Calculated properties

compound, system, theory, remark, ΔEB(Ti 2p3/2) relative to the substrate line [eV]
bare rutile TiO2(110), "surface Ti atom (bonded to 5 O, and to N of the adsorbate; 1.0 Å below the adsorbate-free surface's top heavy atom) beside the adsorbed product of the step NH3 → NH2* + H* (NH3 dissociates at a bond to H), coverage 0.87 per nm²", HSE06 ΔSCF on r2SCAN+rVV10 geometries, "the product may have lower forms; less sure, as electrons probably drifted into a level that the hole pulls down; less sure for a transition metal in a compound", -0.02